Simulation summary

HSE gives a neutral Fe vacancy defect (Vac_Fe) in cubic perovskite strontium ferrate(IV) (35-atom cell, from the pure elements) (remark: doubtful: it includes the strain energy of another functional's geometry) an E_form of 7.42 eV.